silicon (Si), (Ge_{Si}–F_{i}) defect complex, M_tot = 1 μ_B at q = 0, M_tot = 0 μ_B at q = -1, metastable state at q = 0 / DD-r2SCAN (remark: one charge is never the lowest (negative U); the pair isn't bound at some charges) / mass-weighted displacement ΔQ between charge states 0 and -1: 1.22 amu^½ Å / largest atomic displacement between the 0 and -1 charge states: 0.10 Å
HZO (HfZrO4) (space group Pc, #7), point defect S_{O}, at an O site coordinated by 2 Hf and 1 Zr (mean distance 2.11 Å), magnetic moment 1 μB in charge state +3 and 0 μB in charge state +2, metastable configuration in charge state +3 / DD-r2SCAN (remark: one charge is never the lowest (negative U)) / mass-weighted displacement ΔQ between charge states +3 and +2: 3.13 amu^½ Å / largest atomic displacement between the +3 and +2 charge states: 0.28 Å
gallium phosphide (GaP), point defect P_{i}, M_tot = 0 μ_B at q = +1, M_tot = 1 μ_B at q = 0, metastable state at q = 0 / DD-r2SCAN / mass-weighted displacement ΔQ between charge states +1 and 0: 5.04 amu^½ Å / largest atomic displacement between the +1 and 0 charge states: 0.55 Å
alpha-aluminum oxide, point defect Al_{i}, total magnetization (μB): 1 for q = +2, 0 for q = +1 / r²SCAN (remark: one charge is never the lowest (negative U)) / mass-weighted displacement ΔQ between charge states +2 and +1: 1.81 amu^½ Å / largest atomic displacement between the +2 and +1 charge states: 0.21 Å
α-quartz SiO2 (space group P3221), Zr on Si's site next to Zr on Si's site, net spin 0 μB at charge 0 and 1 μB at charge -1, in a metastable form at charge -1 / r²SCAN (remark: the same atoms are lower as another defect; the pair isn't bound at some charges) / mass-weighted displacement ΔQ between charge states 0 and -1: 6.30 amu^½ Å / largest atomic displacement between the 0 and -1 charge states: 0.63 Å
ferroelectric orthorhombic hafnia, point defect In_{Hf}, total magnetization (μB): 0 for q = -1, 1 for q = -2 / HSE06 (remark: one charge is never the lowest (negative U)) / mass-weighted displacement ΔQ between charge states -1 and -2: 2.16 amu^½ Å / largest atomic displacement between the -1 and -2 charge states: 0.24 Å
gallium nitride (GaN), (Li_{Ga}–S_{N}) defect complex, total magnetization (μB): 1 for q = 0, 0 for q = -1 / r²SCAN / mass-weighted displacement ΔQ between charge states 0 and -1: 1.34 amu^½ Å / largest atomic displacement between the 0 and -1 charge states: 0.11 Å
wurtzite ZnO (space group P63mc), Ag on Zn's site next to a vacancy of Zn, net spin 1 μB at charge 0 and 0 μB at charge -1 / r²SCAN (remark: depends on the cell's size) / mass-weighted displacement ΔQ between charge states 0 and -1: 0.87 amu^½ Å / largest atomic displacement between the 0 and -1 charge states: 0.05 Å
HfSiO4 (space group I41/amd), Mn on Hf's site, net spin 5 μB at charge +2 and 4 μB at charge +1 / HISS (remark: the spin is unsure) / mass-weighted displacement ΔQ between charge states +2 and +1: 5.24 amu^½ Å / largest atomic displacement between the +2 and +1 charge states: 0.80 Å
4H-silicon carbide (space group P63mc, #186), (Ga_{Si}–Vac_{Si}) defect complex, hk configuration on Si sites, total magnetic moment 3 μ_B for q = -2 and 2 μ_B for q = -3 / HISS (remark: the spin is unsure; the pair isn't bound at some charges) / mass-weighted displacement ΔQ between charge states -2 and -3: 0.75 amu^½ Å / largest atomic displacement between the -2 and -3 charge states: 0.06 Å
diamond (carbon), point defect C_{i}, total magnetization (μB): 1 for q = +1, 0 for q = 0 / r²SCAN (remark: the spin is unsure; may be a broken-symmetry spin state) / mass-weighted displacement ΔQ between charge states +1 and 0: 0.51 amu^½ Å / largest atomic displacement between the +1 and 0 charge states: 0.05 Å
interstitial H near the interface of nitrided SiO2 on 4H-SiC(11-20), 2.3 Å into the amorphous SiO2 from interface 1, bonded to 1 N at charge +1, bonded to 1 Si at charge -1 / HSE06 (remark: one site in one model; its depth differs with its charge; this method missed its lab check; includes rebonding) / mass-weighted displacement ΔQ between charge states +1 and -1: 6.2 amu^½ Å